DFT results

formula, space group, method, remark, enthalpy of mixing ΔH_mix from the F-43m end members TiNiSi and TiPtSi [meV per atom]
PtNiTi2Si2, No. 115, PBE0, doubtful: it includes the strain energy of another functional's geometry, 22.27